With rev-vdW-DF2, we obtain for CH₃C(C)CH₃ on Ru(0001) a minimum bond length from adsorbed-species carbon to surface ruthenium of 2.02 Å and a d_max(C-C) within the adsorbate of 1.51 Å.